DFT results

| crystal | space group | system | method | result | experiment |
|---|---|---|---|---|---|
| TbFeAl | Amm2 | - | DFT-PBE | a 8.731 angstrom; lattice parameter b 5.411 angstrom; unit cell dimension c 9.234 angstrom | - |
| WCu | P4/mmm | - | DFT-PBEsol | a 2.618 angstrom; unit cell dimension c 3.966 angstrom; mass density 15.11 g/cm³; average nearest-neighbor distance ⟨dNN⟩ 2.618 angstrom; minimum distance from Cu to its nearest neighbors 2.618 angstrom; longest Cu–neighbour distance in the first coordination sphere 2.713 angstrom | - |
| Ba2PbTiO6 | Fm-3m | - | DFT-PBEsol | a 8.236 angstrom; mass density 7.441 g/cm³; average nearest-neighbor distance ⟨dNN⟩ 2.170 angstrom | - |
| CoPtNi | Imm2, orthorhombic | -1% biaxial strain in the (001) plane | DFT-PBE | a 2.626 angstrom; lattice parameter b 3.594 angstrom; unit cell dimension c 7.942 angstrom; mass density 13.85 g/cm³; average nearest-neighbor distance ⟨dNN⟩ 2.555 angstrom; minimum distance from Pt to its nearest neighbors 2.588 angstrom | - |
| Hf2ZrC3 | I4/mmm | - | DFT-PBEsol | a 3.272 angstrom; unit cell dimension c 13.88 angstrom; mass density 10.82 g/cm³; average nearest-neighbor distance ⟨dNN⟩ 2.300 angstrom | - |
| HfZr₂NbO₈ | Pmm2, orthorhombic | - | DFT-PBEsol | a 3.561 angstrom; lattice parameter b 3.562 angstrom; unit cell dimension c 10.22 angstrom; mass density 7.457 g/cm³; average nearest-neighbor distance ⟨dNN⟩ 2.058 angstrom; minimum distance from Hf to its nearest neighbors 2.057 angstrom | - |
| ordered InGa₀.₅Al₀.₅O₃ | P6̄m2, hexagonal | +2.4% uniaxial strain along [0001] | DFT-PBEsol | a 3.271 angstrom; unit cell dimension c 12.27 angstrom; mass density 6.169 g/cm³; average nearest-neighbor distance ⟨dNN⟩ 1.977 angstrom; minimum distance from Ga to its nearest neighbors 1.888 angstrom; longest Ga–neighbour distance in the first coordination sphere 2.011 angstrom | - |
| CuInGeSe4 | I-4 | +1% biaxial strain in the (001) plane | DFT-r2SCAN | a 5.862 angstrom; unit cell dimension c 10.57 angstrom; mass density 5.183 g/cm³; average nearest-neighbor distance ⟨dNN⟩ 2.424 angstrom; minimum distance from Se to its nearest neighbors 2.385 angstrom; longest Se–neighbour distance in the first coordination sphere 2.620 angstrom | - |
| Zn3O2S | Imm2 | - | DFT-PBE | a 3.473 angstrom; lattice parameter b 10.42 angstrom; unit cell dimension c 4.823 angstrom; mass density 4.952 g/cm³; average nearest-neighbor distance ⟨dNN⟩ 2.059 angstrom | - |
| TaC (tantalum monocarbide) | F4̄3m, cubic | - | DFT (LDA) | a 4.772 angstrom; mass density 11.79 g/cm³; average nearest-neighbor distance ⟨dNN⟩ 2.066 angstrom | TaC (fcc, Fm-3m): density = 14.48 g/cm³ |
| ZrCuPb | P63/mmc | +2.4% biaxial strain in the (0001) plane | DFT-PBE | a 4.700 angstrom; unit cell dimension c 6.370 angstrom; mass density 9.864 g/cm³; average nearest-neighbor distance ⟨dNN⟩ 2.858 angstrom; minimum distance from Cu to its nearest neighbors 2.714 angstrom; longest Cu–neighbour distance in the first coordination sphere 2.714 angstrom | - |
| ordered Ga₀.₂₅Al₀.₇₅As | Pmm2, orthorhombic | - | DFT-PBEsol | a 4.025 angstrom; lattice parameter b 8.050 angstrom; unit cell dimension c 5.675 angstrom; mass density 4.067 g/cm³; average nearest-neighbor distance ⟨dNN⟩ 2.461 angstrom | - |